Calculated properties

trigonal Te [P3221], +0.8% uniaxial strain along [1-100]; revPBE; energy relative to the unstrained cell: 0.123 meV/atom; uniaxial stress, positive in tension: 0.080 GPa
PdCo [P-6m2], uniaxial [11-20] strain of -1.2%; PET-OMat-S (machine-learned potential); energy relative to the unstrained cell: 1.329 meV/atom; uniaxial stress, positive in tension: -2.641 GPa
PbSiN2 [P3m1], +0.5% biaxial strain in the (0001) plane; MACE-MPA-0+D3(BJ) (machine-learned potential); energy relative to the unstrained cell: 0.632 meV/atom; mean in-plane stress, positive in tension: 1.261 GPa
Fe7Co5Ni2 [P2/m], +2% biaxial strain in the (001) plane; PET-OMat-S (machine-learned potential); energy relative to the unstrained cell: 5.683 meV/atom; mean in-plane stress, positive in tension: 4.162 GPa
hexagonal GeSb4Te7 [P-3m1], -2% biaxial strain in the (0001) plane; rVV10; energy relative to the unstrained cell: 5.831 meV/atom; mean in-plane stress, positive in tension: -1.434 GPa
PdGeO₂ [R-3m], (0001) biaxial strain, ε_∥ = +2.4%, ε_⊥ = 0; MACE-MPA-0 (machine-learned potential); energy relative to the unstrained cell: 9.809 meV/atom; mean in-plane stress, positive in tension: 5.108 GPa
Fe2Co3Pt [Cmmm], +1.6% biaxial strain in the (100) plane, other dimensions held; PET-OMat-S (machine-learned potential); energy relative to the unstrained cell: 8.245 meV/atom; mean in-plane stress, positive in tension: 6.536 GPa
AgNbZrLi [Pmm2], (100) biaxial strain, ε = +1%; PBEsol+D3(BJ)-ATM (remark: doubtful); energy relative to the unstrained cell: 2.207 meV/atom